Calculated properties

compound  space group  system  theory  remark  result
Sc4CuTe  P21/m, monoclinic  -  hybrid DFT (HSE06)  -  density of states within about 0.4 eV of the Fermi level 0.674 states/eV per atom
BaMg5Al2  Immm, orthorhombic  -  DFT (r2SCAN)  -  density of states within about 0.4 eV of the Fermi level 0.394 states/eV per atom
RhPtGa4  P4/mmm, tetragonal  aluminum-on-gallium substitution (AlGa), 1 of 16 replaced  optB88-vdW  -  density of states within about 0.4 eV of the Fermi level 0.445 states/eV per atom
Sc4MoAl3  I4/mmm  -  TM  doubtful: the average over energy may be far from the value at the Fermi level itself, and can even change the other way  density of states within about 0.4 eV of the Fermi level 0.679 states/eV per atom
TaW3Se5Te3  P3m1, trigonal  phosphorus-on-selenium substitution (PSe) (site 1 of 5), 1 of 15 replaced  r2SCAN+rVV10  -  density of states within about 0.4 eV of the Fermi level 0.312 states/eV per atom
Ta3B2  P4/mbm, tetragonal  -  DFT (PBEsol)  -  density of states within about 0.4 eV of the Fermi level 0.287 states/eV per atom
L12 VCo3  -  -  DFT (PBEsol)  -  density of states within about 0.4 eV of the Fermi level 1.013 states/eV per atom
MgZr2N  R3m, rhombohedral  -  DFT (r2SCAN)  -  density of states within about 0.4 eV of the Fermi level 0.569 states/eV per atom
Mn5Si  P-62m, hexagonal  neutral silicon antisite on the manganese site (SiMn) (next to 10 Mn and 2 Si), calculated in a cell of 36 atoms  HSE12s  -  density of states within about 0.4 eV of the Fermi level 0.531 states/eV per atom
HfNiP  P-6m2  Al substituting for Ni, 1 in 12  DFT (PBEsol)  -  density of states within about 0.4 eV of the Fermi level 0.449 states/eV per atom
Nb3W5Mo8  Cmmm, orthorhombic  zirconium-on-niobium substitution (ZrNb) (site 1 of 2), 11.1% Zr-doped  DFT (PBEsol)  -  density of states within about 0.4 eV of the Fermi level 0.539 states/eV per atom
CoPd  P3m1, trigonal  lithium-on-palladium substitution (LiPd) (site 3 of 6), 16.7% Li-doped  vdW-DF-cx  -  density of states within about 0.4 eV of the Fermi level 0.968 states/eV per atom; spin polarisation near the Fermi level -51.79 %; net spin moment of the cell 11.39 μB; largest spin moment on one atom 1.777 μB
V2Pt9Au  P4/mmm, tetragonal  neutral vacancy on the platinum sublattice (v_Pt) (site 3 of 4), calculated in a cell of 24 atoms  AM05  -  density of states within about 0.4 eV of the Fermi level 1.025 states/eV per atom; spin polarisation near the Fermi level 11.78 %; largest spin moment on one atom 0.525 μB
Sc4Ir7Ge6  Im-3m  Ag substituting for Ir (6-fold site), 14.3% Ag  hybrid DFT (HSE06)  -  density of states within about 0.4 eV of the Fermi level 0.298 states/eV per atom
Y2Ir3GaSi4  P-4m2  neutral Ga-on-Ir antisite (5-fold site), 30-atom cell  HSE12s  doubtful: the average over energy may be far from the value at the Fermi level itself, and can even change the other way  density of states within about 0.4 eV of the Fermi level 0.325 states/eV per atom
YSi2  P6/mmm  Ir substituting for Si, 3.12% Ir  hybrid DFT (HSE06)  -  density of states within about 0.4 eV of the Fermi level 0.403 states/eV per atom
PdCu5  Cmmm  Zn substituting for Pd, 16.7% Zn  DFT (r2SCAN)  -  density of states within about 0.4 eV of the Fermi level 0.292 states/eV per atom
HfW2TiO8  Cmm2, orthorhombic  -  DFT (r2SCAN)  -  density of states within about 0.4 eV of the Fermi level 0.329 states/eV per atom
Co2Ni3Al2  C2/m  neutral O interstitial, 28-atom cell  BEEF-vdW  -  density of states within about 0.4 eV of the Fermi level 0.840 states/eV per atom; spin polarisation near the Fermi level -39.93 %; net spin moment of the cell 11.85 μB; largest spin moment on one atom 1.443 μB
W2Ir9Pd  P4/mmm, tetragonal  neutral iridium antisite on the tungsten site (IrW), calculated in a cell of 48 atoms  hybrid DFT (HSE06)  -  density of states within about 0.4 eV of the Fermi level 0.493 states/eV per atom
La5Sn3Br  P63/mcm, hexagonal  -  DFT (PBEsol)  -  density of states within about 0.4 eV of the Fermi level 0.865 states/eV per atom
Ti9In3O2  P-3m1, trigonal  niobium-on-titanium substitution (NbTi) (13-fold site), 1 of 18 replaced  DFT (PBEsol)  -  density of states within about 0.4 eV of the Fermi level 0.964 states/eV per atom
NiCuAl3  P3m1, trigonal  iron-on-nickel substitution (FeNi), 25% Fe-doped  DFT (r2SCAN)  -  density of states within about 0.4 eV of the Fermi level 0.251 states/eV per atom
La4CuZn  P4/mmm, tetragonal  neutral lanthanum antisite on the zinc site (LaZn), calculated in a cell of 24 atoms  r2SCAN+SOC  -  density of states within about 0.4 eV of the Fermi level 1.270 states/eV per atom